Q: What does r²SCAN+rVV10 give for Si interstitial within a freestanding 2H-MoS₂ monolayer (remark: the same atoms are lower as another defect; not checked against measurements)?
A: The formation energy when neutral (from diamond-structure Si) is 4.18 eV.

Task: estimate the r²SCAN+rVV10 result for an in-plane Se divacancy in free-standing monolayer 2H-WSe₂ (remark: not checked against measurements).
Answer: formation energy when neutral (from solid Se) 5.74 eV, formation energy when neutral (W-rich) 4.12 eV and formation energy when neutral (Se-rich) 5.74 eV